First-principles data

With r2SCAN shifted to the HSE06 gap + SOC, we obtain for monoclinic BiLa2Tl3S6 (C2/m, monoclinic) a refractive index at long wavelengths of 2.91, an electronic permittivity of 8.46, a refractive index at 589 nm of 3.62, a birefringence at long wavelengths of 0.024, a birefringence at 589 nm of 0.202 and an onset of direct absorption at 1 per μm of 2.09 eV.
Calculations on monoclinic Pb2GeF8 (C2/m, monoclinic) with r2SCAN shifted to the HSE06 gap + SOC yield a refractive index at long wavelengths of 1.66, an electronic permittivity of 2.74, a refractive index at 589 nm of 1.68, a birefringence at long wavelengths of 0.031, a birefringence at 589 nm of 0.034 and a Abbe number of 38.
Calculations on Ag3NbSe4 (P-43m) with r2SCAN+rVV10 shifted to the HSE06 gap yield a refractive index at long wavelengths of 2.50, an electronic permittivity of 6.26, a refractive index at 589 nm of 2.77, an onset of direct absorption at 1 per μm of 2.65 eV, a theoretical onset above band gap of 0.47 eV and an onset of direct absorption at 10 per μm of 2.82 eV.
Calculations on Rb2NiPd2O6 (C2/m) with r2SCAN+U shifted to the HSE06 gap yield a refractive index at long wavelengths of 2.32, an electronic permittivity of 5.37, a refractive index at 589 nm of 2.48, a birefringence at long wavelengths of 0.357, a birefringence at 589 nm of 0.449 and a Abbe number of 9.1.
Calculations on triclinic CH7F5N6O2S (P-1, triclinic) with r2SCAN+rVV10 shifted to the HSE06 gap yield a refractive index at long wavelengths of 1.60, an electronic permittivity of 2.56, a refractive index at 589 nm of 1.62, a birefringence at long wavelengths of 0.242, a birefringence at 589 nm of 0.264 and a Abbe number of 42.
With r2SCAN+rVV10 shifted to the HSE06 gap, we obtain for KHoZnSe3 (Cmcm) a refractive index at long wavelengths of 2.33, an electronic permittivity of 5.43, a refractive index at 589 nm of 2.46, a birefringence at long wavelengths of 0.116, a birefringence at 589 nm of 0.149 and a Abbe number of 13.
Calculations on BiMnS2Br (C2/m) with r2SCAN shifted to the HSE06 gap yield a refractive index at long wavelengths of 2.75, an electronic permittivity of 7.58, a refractive index at 589 nm of 3.01, a birefringence at long wavelengths of 0.237, a birefringence at 589 nm of 0.335 and an onset of direct absorption at 1 per μm of 2.82 eV.
With r2SCAN+U shifted to the HSE06 gap, we obtain for monoclinic UNaO2F2 (P2_1/c, monoclinic) a refractive index at long wavelengths of 1.77, an electronic permittivity of 3.15, a refractive index at 589 nm of 1.81, a birefringence at long wavelengths of 0.132, a birefringence at 589 nm of 0.145 and a Abbe number of 31.
Calculations on K3PmDy2Se6 (C2/m) with r2SCAN+rVV10 shifted to the HSE06 gap yield a refractive index at long wavelengths of 2.29, an electronic permittivity of 5.22, a refractive index at 589 nm of 2.43, a birefringence at long wavelengths of 0.131, a birefringence at 589 nm of 0.181 and a Abbe number of 11.
With r2SCAN shifted to the HSE06 gap, we obtain for rhombohedral ZnGeF6 (R-3, rhombohedral) a refractive index at long wavelengths of 1.46, an electronic permittivity of 2.13, a refractive index at 589 nm of 1.47, a birefringence at long wavelengths of 0.001, a birefringence at 589 nm of 0.001 and a Abbe number of 97.
Calculations on triclinic SnK2S3 (P-1, triclinic) with r2SCAN+rVV10 shifted to the HSE06 gap yield a refractive index at long wavelengths of 2.01, an electronic permittivity of 4.05, a refractive index at 589 nm of 2.10, a birefringence at long wavelengths of 0.125, a birefringence at 589 nm of 0.141 and a Abbe number of 16.
With r2SCAN shifted to the HSE06 gap + SOC, we obtain for monoclinic SnPb5Br12 (C2/m, monoclinic) a refractive index at long wavelengths of 2.26, an electronic permittivity of 5.13, a refractive index at 589 nm of 2.42, a birefringence at long wavelengths of 0.099, a birefringence at 589 nm of 0.122 and an onset of direct absorption at 1 per μm of 2.90 eV.
With r2SCAN+rVV10 shifted to the HSE06 gap, we obtain for triclinic C12H10Cl2HgN4 (P-1, triclinic) a refractive index at long wavelengths of 1.83, an electronic permittivity of 3.35, a refractive index at 589 nm of 1.88, a birefringence at long wavelengths of 0.189, a birefringence at 589 nm of 0.214 and a Abbe number of 23.
Calculations on monoclinic ZnAgBaF6 (C2, monoclinic) with r2SCAN shifted to the HSE06 gap yield a refractive index at long wavelengths of 1.54, an electronic permittivity of 2.38, a refractive index at 589 nm of 1.57, a birefringence at long wavelengths of 0.124, a birefringence at 589 nm of 0.151 and a Abbe number of 22.
With r2SCAN shifted to the HSE06 gap, we obtain for scheelite VEuO4 a refractive index at long wavelengths of 2.17, an electronic permittivity of 4.70, a refractive index at 589 nm of 2.27, a birefringence at long wavelengths of 0.090, a birefringence at 589 nm of 0.117 and a Abbe number of 11.
With r2SCAN shifted to the HSE06 gap, we obtain for rhombohedral MnSrLi3N3 (R-3, rhombohedral) a refractive index at long wavelengths of 2.37, an electronic permittivity of 5.61, a refractive index at 589 nm of 2.55, a birefringence at long wavelengths of 0.250, a birefringence at 589 nm of 0.314 and an onset of direct absorption at 1 per μm of 2.69 eV.